Ti$_{2}$Cr$_{2}$GaS$_{8}$ (space group Imm2) by HSE06 => density of states within about 0.4 eV of the Fermi level 0.022 states/eV per atom, spin polarisation near the Fermi level 92.17 %, largest spin moment on one atom 2.913 μB
MgLa$_{14}$Bi (space group P4/mmm), neutral missing lanthanum atom (VLa) (site 1 of 5), 32-atom cell by rMS-RPBEl => density of states within about 0.4 eV of the Fermi level 1.443 states/eV per atom